Crystal & System & Method & Remark & E$_{a}$,app along the proposed path (gas-phase reactant as reference) [eV] \\
\hline
the reaction O2* → 2 O* on Ru(0001) precovered with 1.9 (EtCp) per nm² & 1.59 nm² cell & optB88-vdW//rev-vdW-DF2 & the same calculation in rev-vdW-DF2 missed its lab check on clean surfaces' barriers; any barrier to entering the layer is left out; no saddle, as the path falls straight to the products; the top lies below the separated reactants or products & -2.65 \\
dissociation of adsorbed SiH$_{2}$Cl$_{2}$ into adsorbed SiHCl$_{2}$ and H on Co(0001) & - & RPBE//rev-vdW-DF2 & it probably has a faster way to split; no saddle was found on the path; a reactant or product has no intact minimum; further bonds break past the saddle & 0.28 \\
reaction Al(CH3)3* → Al(CH3)2* + CH3* on Al/Ni-terminated NiAl(110) precovered with 8.5 CO per nm² & 0.94 nm² surface supercell & optB88-vdW//rev-vdW-DF2 & the same calculation in rev-vdW-DF2 missed its lab check on clean surfaces' barriers; the barrier may be far too high, as the top wasn't joined to the reactant; any barrier to entering the layer is left out; no saddle, as the path falls straight to the products & -0.30 \\
Al(CH$_{3}$)$_{3}$(a) → Al(CH$_{3}$)$_{2}$(a) + CH$_{3}$(a), IrAl(110), Al/Ir termination & - & RPBE//rev-vdW-DF2 & the path may not begin at the reactant's pose; no saddle was found on the path & -0.77 \\